Simulation summary

Compound, System, Functional, Remark, Result
bare Ru(0001) surface, "reaction Ru(tmm)(CO)3 → C7H5O3Ru* + H* (by C-H scission; Ru(tmm)(CO)3 = tricarbonyl(trimethylenemethane)ruthenium) at a full inhibitor layer of N,N-dimethylaniline (bound by PhNMe2 → C8H10N* + ½ H2; 1.9 per nm²), 1.57 nm² supercell, gas pressure 10 Pa", transition-state theory on optB88-vdW//r2SCAN+rVV10, "not checked against measurements; assumes that the H is carried off; the inhibitors move aside, over an unknown barrier; with estimated vibrations", "log₁₀ of the net reaction rate per surface site (s⁻¹) at 150 °C, side reactions ignored -14.9; log₁₀ of the net reaction rate per surface site (s⁻¹) at 250 °C, side reactions ignored -12.3; log₁₀ of the net reaction rate per surface site (s⁻¹) at 350 °C, side reactions ignored -10.5"
"NH3 adsorbed on chlorinated α-Al2O3(0001), with 5.1 terminal Cl and 5.1 bridging OH per nm²", "molecular adsorption, coverage 0.73 nm⁻²", r2SCAN+rVV10, "at best metastable, as a reacted form is lower in r2SCAN+rVV10", "shortest adsorbate–surface N–Al distance 2.05 Å; closest H···Cl hydrogen-bonding contact, adsorbate N-H as donor 2.59 Å; largest change in d(N–H) from the free to the adsorbed molecule 0.007 Å"
gas-phase reaction InCl2(OEt) → InHCl2 + MeCHO, -, PBE0-D3(BJ), -, magnitude of the imaginary frequency at the transition state 727 cm-1; C-H distance of the breaking bond at the TS 1.639 Å; In-O distance of the breaking bond at the TS 2.158 Å; transition-state In-H bond length (bond being formed) 1.854 Å
the gas-phase protolysis TaCl5 + H2O2 → Ta(OOH)Cl4 + HCl, -, ωB97M-V//ωB97X-D3(BJ), -, Eckart transmission coefficient for the highest-energy transition state at 100 °C 1.2; Eckart transmission coefficient for the highest-energy transition state at 200 °C 1.1; Eckart transmission coefficient for the highest-energy transition state at 300 °C 1.1; Eckart transmission coefficient for the highest-energy transition state at 400 °C 1.1
dissociative ionization of gas-phase RuOCl4 by electron impact to give RuCl4⁺ + O + 2e⁻, -, ωB97M-V//ωB97X-D3(BJ), "not checked against measurements; unsure, as CCSD(T) disagrees", thermodynamic energy threshold E_thr at 0 K 12.73 eV
rutile TiO2 supercell (16 formula units) containing 1 oxygen vacancy and 2 Al substituting for Ti, "epitaxial (110) film at a biaxial strain of +2%, most stable of the arrangements tested, Cm phase", HSE06 on r2SCAN+rVV10 geometries, not checked against measurements; the rutile cell can't hold a distortion that may lower it; for one orientation of the dopants, calculated energy gap 3.5 eV
"free-standing ZrO2 slab (parent phase: tetragonal P42/nmc, orientation: (100), cation layers: 8)", "indices for (a, b, c) = (3.6, 3.6, 5.2) Å, 3 NH3(ads) per 37 Å² on each side", r2SCAN+rVV10, not checked against measurements; some molecules are loosely bound and turn easily; sensitive to the arrangement of H; the k-mesh can miss a band edge, IP (average of both sides) 4.87 eV; electron affinity averaged over both surfaces 0.94 eV; calculated energy gap (counting any surface states) 3.9 eV
β-phase Si3N4 (0001) surface with areal densities of 6.0 NH2/nm² and 6.0 NH/nm², "band of the free N-H stretch of hydrogen-bonded NH2 bonded to Hf and Si (one mode per cell) at the reacting site after the step N-H* + Hf(OMe)4 → N-Hf(OMe)3* + MeOH, supercell cross-section 1.5 nm²", DFT-PBEsol, "not checked against measurements; the product may have lower forms; rough, from few k-points", in-plane infrared intensity Ix + Iy per cell 29 km/mol
the reaction cyclo[CH(O)CHCHCHCH]* → (Cp)* + O* on Mo(111), -, rev-vdW-DF2, -, "length of the breaking O-C bond in the transition state 1.74 Å; rigid-slab imaginary frequency at the first-order saddle point, given as a positive number 372 cm-1; net Bader charge of the adsorbate at the transition state -1.64 e; zero-point energy contribution to the forward activation barrier -0.05 eV"
gaseous dichlorobis(cyclopentadienyl)titanium (TiCp2Cl2), "Ti atom (bonded to 2 Cl and 10 C), free gas-phase molecule", r2SCAN+rVV10, -, Ti–Cl bond length 2.32 Å; shortest Ti–C bond length 2.37 Å; maximum Ti–C bond length 2.42 Å
the reaction Ni(C2H5)Cl* → NiCl* + C2H5* on Ni(111), -, rev-vdW-DF2, this method puts whole depositions too far uphill, reaction energy for separately adsorbed reactants and products 0.32 eV
polar orthorhombic (Pca21) ZrO2 with Ta on 12.5% of the cation sites and N on 6.25% of the anion sites, "unstressed, a single quasi-random Zr28Ta4O60N4 supercell, uniform P reversal in which polar and spacer layers trade places", DFT-r2SCAN, not checked against measurements, E_reversed − E_initial (dopants fixed in place) 30.5 meV per formula unit; Ps along c (ΔP/2) 52.3 μC/cm²